TiTeSe [P3m1, no. 156]
functional: r2SCAN+rVV10
crystallographic density Dx: 5.66 g/cc
energy above the convex hull of competing phases: -8 meV per atom
cohesion energy: 4.43 eV atom⁻¹
N(EF): 0.34 per eV per atom
experimental value: TiTeSe (CdI2 type, P-3m1): density 5.79 g/cm³ (X-ray diffraction)

NiSnP [P21/c]
functional: r2SCAN
crystallographic density Dx: 6.88 g/cc
energy above the convex hull of competing phases: 33 meV per atom
cohesion energy: 4.06 eV atom⁻¹
N(EF): 0.15 per eV per atom

CdNi₂La₂ [Cmmm, no. 65]
functional: r2SCAN+rVV10
crystallographic density Dx: 7.47 g/cc
energy above the convex hull of competing phases: -6 meV per atom
cohesion energy: 4.25 eV atom⁻¹
N(EF): 0.73 per eV per atom

RhNi₃Y₂ [R3̄m, no. 166]
functional: r2SCAN
crystallographic density Dx: 8.05 g/cc
energy above the convex hull of competing phases: 36 meV per atom
cohesion energy: 5.09 eV atom⁻¹
N(EF): 0.98 per eV per atom

sodium trititanate [P2₁/m, no. 11]
functional: r2SCAN
crystallographic density Dx: 3.46 g/cc
energy above the convex hull of competing phases: 8 meV per atom
cohesion energy: 6.03 eV atom⁻¹
experimental value: density 3.507 g/cm³

Ca3SiO4Cl2 [P21/c]
functional: r2SCAN
crystallographic density Dx: 2.73 g/cc
energy above the convex hull of competing phases: -15 meV per atom
cohesion energy: 5.65 eV atom⁻¹

Ga₂Mn₂Se₅ [P3̄m1, no. 164]
functional: r2SCAN+rVV10
crystallographic density Dx: 5.20 g/cc
energy above the convex hull of competing phases: 20 meV per atom
cohesion energy: 3.73 eV atom⁻¹

TaSc₃N₄ [Cmmm, no. 65]
functional: r2SCAN+rVV10
crystallographic density Dx: 7.05 g/cc
energy above the convex hull of competing phases: 35 meV per atom
cohesion energy: 7.10 eV atom⁻¹
N(EF): 0.21 per eV per atom

In₅Mg₂ [C2/c, no. 15]
functional: r2SCAN
crystallographic density Dx: 6.04 g/cc
energy above the convex hull of competing phases: 47 meV per atom
cohesion energy: 2.25 eV atom⁻¹
N(EF): 0.45 per eV per atom

NiSc₂Si₃ [Fmmm, no. 69]
functional: r2SCAN
crystallographic density Dx: 3.97 g/cc
energy above the convex hull of competing phases: 30 meV per atom
cohesion energy: 5.22 eV atom⁻¹
N(EF): 0.46 per eV per atom

Hf3ZrO8 [I-42m]
functional: r2SCAN
crystallographic density Dx: 9.37 g/cc
energy above the convex hull of competing phases: 43 meV per atom
cohesion energy: 7.70 eV atom⁻¹

NiMn₃ [P6₃/mmc, no. 194]
functional: r2SCAN
crystallographic density Dx: 7.16 g/cc
energy above the convex hull of competing phases: 23 meV per atom
cohesion energy: 3.71 eV atom⁻¹
N(EF): 0.43 per eV per atom

Bi₁₀Se₃ [R3̄m, no. 166]
functional: HSE06+D3
crystallographic density Dx: 9.68 g/cc
energy above the convex hull of competing phases: 8 meV per atom

ZnAg₂Mg [Fm3̄m, no. 225]
functional: r2SCAN+rVV10
crystallographic density Dx: 7.78 g/cc
energy above the convex hull of competing phases: 3 meV per atom
cohesion energy: 2.59 eV atom⁻¹
N(EF): 0.25 per eV per atom

HfTaN3 [Pnma]
functional: r2SCAN
crystallographic density Dx: 12.62 g/cc
energy above the convex hull of competing phases: 68 meV per atom
cohesion energy: 7.22 eV atom⁻¹

AlInZnSe₄ [I4̄, no. 82]
functional: r2SCAN
crystallographic density Dx: 4.77 g/cc
energy above the convex hull of competing phases: -2 meV per atom
cohesion energy: 3.39 eV atom⁻¹

Fe₉ZrHf₂ [R3̄m, no. 166]
functional: r2SCAN
crystallographic density Dx: 9.37 g/cc
energy above the convex hull of competing phases: 25 meV per atom
cohesion energy: 5.19 eV atom⁻¹
N(EF): 0.39 per eV per atom

Ru₅TaSc₂Si₂ [P4/mbm, no. 127]
functional: r2SCAN+rVV10
crystallographic density Dx: 9.13 g/cc
energy above the convex hull of competing phases: -15 meV per atom
cohesion energy: 6.72 eV atom⁻¹
N(EF): 0.42 per eV per atom

Bi₂LaLi [P4/nmm, no. 129]
functional: r2SCAN+rVV10
crystallographic density Dx: 8.29 g/cc
energy above the convex hull of competing phases: -20 meV per atom
cohesion energy: 3.64 eV atom⁻¹
N(EF): 0.32 per eV per atom

V₇₂Ge₂₃AsN₂₄ [Fmm2, no. 42], non-spin-polarized
functional: r2SCAN
crystallographic density Dx: 6.77 g/cc
cohesion energy: 5.34 eV atom⁻¹
N(EF): 0.623 per eV per atom

face-centered cubic strontium, non-spin-polarized
functional: r2SCAN+rVV10
crystallographic density Dx: 2.61 g/cc
cohesion energy: 1.94 eV atom⁻¹
N(EF): 1.52 per eV per atom
experimental value: Sr (Fm-3m): cohesive energy 39 kcal/mol, or 1.69 eV per atom (heat of sublimation); Sr (α, fcc, Fm-3m): density 2600 kg/m³ (293 K)

Ti4CrBi2 [I4/mcm]
functional: r2SCAN
crystallographic density Dx: 7.77 g/cc
energy above the convex hull of competing phases: -12 meV per atom
cohesion energy: 4.05 eV atom⁻¹
N(EF): 0.25 per eV per atom

V2CAs [P63/mmc]
functional: r2SCAN
crystallographic density Dx: 6.66 g/cc
energy above the convex hull of competing phases: 12 meV per atom
cohesion energy: 5.58 eV atom⁻¹
N(EF): 0.59 per eV per atom
experimental value: density 6.63 g/cm³ (theoretical density from lattice parameters)

PrAgSn [P63mc]
functional: r2SCAN
crystallographic density Dx: 7.87 g/cc
energy above the convex hull of competing phases: -59 meV per atom
N(EF): 0.13 per eV per atom

Tc3Co [P63/mmc]
functional: r2SCAN
crystallographic density Dx: 11.14 g/cc
energy above the convex hull of competing phases: -2 meV per atom
cohesion energy: 5.88 eV atom⁻¹
N(EF): 0.78 per eV per atom

AuMgSb [F4̄3m, no. 216]
functional: r2SCAN
crystallographic density Dx: 8.40 g/cc
energy above the convex hull of competing phases: -69 meV per atom
cohesion energy: 3.03 eV atom⁻¹
N(EF): 0.13 per eV per atom

CuAgSe₂ [P2₁/c, no. 14]
functional: r2SCAN
crystallographic density Dx: 6.72 g/cc
energy above the convex hull of competing phases: 78 meV per atom
cohesion energy: 3.04 eV atom⁻¹

Sb₃Te₂ [R3̄m, no. 166]
functional: r2SCAN+rVV10
crystallographic density Dx: 6.58 g/cc
energy above the convex hull of competing phases: 37 meV per atom
cohesion energy: 2.71 eV atom⁻¹
N(EF): 0.55 per eV per atom

VBa₂N₃ [Cmce, no. 64]
functional: r2SCAN
crystallographic density Dx: 5.51 g/cc
energy above the convex hull of competing phases: -181 meV per atom
cohesion energy: 5.15 eV atom⁻¹

dhcp lanthanum [P6₃/mmc, no. 194], non-spin-polarized
functional: r2SCAN+rVV10
crystallographic density Dx: 6.40 g/cc
cohesion energy: 4.23 eV atom⁻¹
N(EF): 1.532 per eV per atom
experimental value: La (P63/mmc): cohesive energy 4.38 eV per atom (standard sublimation enthalpy); La (hcp, P63/mmc): density 6.17 g/cm³

PtV₂₃Sc₄Ge₂₄ [C2, no. 5]
functional: r2SCAN
crystallographic density Dx: 6.93 g/cc
energy above the convex hull of competing phases: 26 meV per atom
cohesion energy: 4.73 eV atom⁻¹
N(EF): 0.35 per eV per atom

Bi3SbS6 [P21/m]
functional: r2SCAN
crystallographic density Dx: 5.80 g/cc
energy above the convex hull of competing phases: 25 meV per atom
cohesion energy: 3.06 eV atom⁻¹